First-principles data

detailed balance with unit sticking on rev-vdW-DF2 gives CH2NCCH adsorbed on Al/Co-terminated CoAl(110) (remark: this method missed its lab check on binding energies) a log10(k_des/s⁻¹) at 200 °C of -16.8, a log10(k_des/s⁻¹) at 300 °C of -10.6 and a log10(k_des/s⁻¹) at 400 °C of -6.2. HSE06 on r2SCAN geometries predicts that an O atom (bonded to 1 Ga and 3 Zn; 2.81 Å from the defect) at interstitial H (charge -1; as H on metal; nearest metals Zn at 1.7 Å, Zn at 1.8 Å, Zn at 2.2 Å, Zn at 2.7 Å and Zn at 2.9 Å) in a-In–Ga–Zn–O with cation ratio In:Ga:Zn = 1:1:4 (remark: such values missed their lab check; a learned potential made the glass; usually not the lowest form at this charge) has a ¹⁷O quadrupole coupling C_Q (eQV_zz/h) of -1.48 MHz. r2SCAN-D4//ωB97X-D3(BJ) gives the gas-phase dissociative electron attachment e⁻ + MoCl(CO) → Mo(CO) + Cl⁻ (remark: not checked against measurements) a thermochemical threshold E_th(0 K) of 1.23 eV. r2SCAN-D4//ωB97X-D3(BJ) gives the gas-phase dissociative ionization e⁻ + HfCp(NMe2)2 → HfCp(NMe2)⁺ (rearranged) + NMe2 + 2 e⁻ (remark: not checked against measurements) a thermochemical threshold E_th(0 K) of 9.24 eV. ωB97M-V//r2SCAN+rVV10 with a CCSD(T) cluster correction predicts that the reaction O-Si(nPr)Cl2* + H → O-SiCl2* + C3H8 (ligand's removal by a hydrogen atom; following O-H* + Si(nPr)Cl3 → O-Si(nPr)Cl2* + HCl; the grafted Si is bonded to one O of the surface) on α-cristobalite SiO2(101) with 4.9 single silanols per nm² (1.63 nm² cell) (remark: not checked against measurements) has an energy barrier measured from the adsorbed state of 1.26 eV, a transition state energy with respect to the isolated reactants of 1.34 eV, a barrier for the back reaction out of an intermediate of 1.93 eV and a maximum uphill energy along the full pathway through desorption, from any state to any later one of 1.34 eV. PBE0-D3(BJ) predicts that the gas-phase reaction Zr(N(CH3)2)4 → ZrH(N(CH3)2)3 + CH3NCH2 (remark: not checked against measurements) has a molar reaction enthalpy at 298 K of 198.3 kJ mol⁻¹ and a ΔS at 298 K and 1 bar of 150 J/(mol K). r²SCAN predicts that the hydrogen-nitrogen pair (Hᵢ–Nᵢ) in 4H-silicon carbide (4H polytype, charge +1, Cs symmetry, local vibrational mode: the 3rd highest of 5, mainly a stretch of C-N) has a wave number within the harmonic approximation of 1386 cm-1, a harmonic frequency ω with nitrogen-15 substituted for the defect's nitrogen-14 atom of 1364 cm-1 and a harmonic wavenumber for ¹²C → ¹³C isotopic substitution at a site 1.09 Å from the H atom of the defect of 1358 cm-1. LDA on r2SCAN+rVV10 geometries gives the Sc_Li defect at the (112̄0) 180° domain wall in R3c LiNbO₃ (Y wall, defect charge +2 e, site (0.25, 0.25, 0.25) of the paraelectric rhombohedral parent cell, A_wall = 82 Å² per defect) (remark: not checked against measurements) an intrinsic domain-wall motion barrier (no defect) for the same wall area of 0.141 eV. ωB97M-V//ωB97X-D3(BJ) predicts that the gas-phase reaction Hf(CH3O)(MeCp)2(CH3) + SiH3OH → Hf(OSiH3)(MeCp)2(CH3) + CH3OH (second reactant: a molecular model of a lone silanol, in its smallest model; surface modeled: silica) (remark: not checked against measurements) has a singlet TS enthalpy relative to isolated reactants (T = 298 K) of -9.3 kJ mol⁻¹. transition-state theory on optB88-vdW//r2SCAN+rVV10 predicts that the reaction N-[C3H7Cl2Si]* + HfCl4 → N-HfCl3* + [C3H7Cl2Si]Cl at a full inhibitor layer of trichloro(propyl)silane (bound by Si(nPr)Cl3 + H* → SiC3H7Cl2* + HCl; 2.6 per nm²) on a-Si₃N₄ with an areal density of 4.3 per nm² for NH₂ and 4.3 per nm² for NH (1.16 nm² supercell, gas pressure 10 Pa) (remark: not checked against measurements; a higher saddle may lie on the way; its edge-sharing tetrahedra may be unusually reactive; one patch of a glass that a learned potential made; the slab has a lower form; with estimated vibrations) has a log10 k_fwd (k_fwd in s⁻¹, adsorbed reactant) at 250 °C of -17.5. rev-vdW-DF2//r2SCAN+rVV10 gives initially clean monoclinic HfO₂(1̄11) with 0.8 O atoms per nm² replaced by S (A = 1.31 nm² per surface cell) a modification-induced vacuum level shift, measured against the potential deep inside the slab of 0.23 eV. r²SCAN predicts that an O vacancy with added S near the interface of amorphous Al2O3 on amorphous InGa3Zn2O8 (0.3 Å into the amorphous InGa3Zn2O8 from interface 1) (remark: one site in one model; includes a wider rearrangement of the stack; a lower structure may be missing; not checked against measurements) has an E_bind of S (isolated-atom reference, positive = stable against loss of the atom), same charge +2 with and without the atom of 1.75 eV, a detachment energy of sulfur as a free atom when the Fermi level lies at midgap of amorphous InGa₃Zn₂O₈ of 2.09 eV and an E_bind of S (isolated-atom reference, positive = stable against loss of the atom), E_F at the amorphous InGa₃Zn₂O₈ CBM of 3.80 eV. RPBE//rev-vdW-DF2 gives a SiH overlayer on the Si-terminated (011) face of PtSi (b < a < c axis setting) (lateral cell area: 1.58 nm²) (remark: not checked against measurements; the surface itself rearranges; a forced packing, past saturation) a mean reaction energy per adsorbate for forming the adlayer from SiH₄(g) and H₂(g), at 12.7 nm⁻² of 0.33 eV. GGA-PBEsol predicts that perovskite BaTiO₃ with 1 Ti substituting for Ba and 1 Ba vacancy per 8 formula units (configuration: lowest-energy found, stress: none, space group: Pm) (remark: not checked against measurements) has a theoretical bandgap energy of 1.82 eV. r²SCAN gives an O atom (bonded to 4 In at 2.15 to 2.41 Å) in a-In–Ga–Zn–O with cation ratio In:Ga:Zn = 1:1:2 (quenched, defect-free, sample ID 3) (remark: such values missed their lab check; a learned potential made the glass) a ¹⁷O quadrupole coupling C_Q (eQV_zz/h) of -1.90 MHz and an asymmetry parameter of the nuclear quadrupole interaction of 0.87. transition-state theory on optB88-vdW//r2SCAN+rVV10 predicts that the reaction Ru(EtCp)2 → C14H17Ru* + H* (by C-H scission; Ru(EtCp)2 = bis(ethylcyclopentadienyl)ruthenium) at a full inhibitor layer of butanethiol (bound by BuSH → C4H9S* + ½ H2; 5.9 per nm²) on bare molybdenum(110) (1.54 nm² supercell, gas pressure 10 Pa) (remark: not checked against measurements; from a constrained structure, not a true saddle; the final products' energy is unknown; the inhibitors move aside, over an unknown barrier; with estimated vibrations) has a common logarithm of the net per-site reaction rate in s⁻¹ at 150 °C, competition from other reactions ignored of -49.0, a common logarithm of the net per-site reaction rate in s⁻¹ at 250 °C, competition from other reactions ignored of -39.9 and a common logarithm of the net per-site reaction rate in s⁻¹ at 350 °C, competition from other reactions ignored of -33.7.